PBEsol predicts that CuPtSr (P-6m2) (remark: without LO-TO splitting) has a highest phonon wavenumber at q = 0 (without LO–TO splitting) of 221 cm^-1.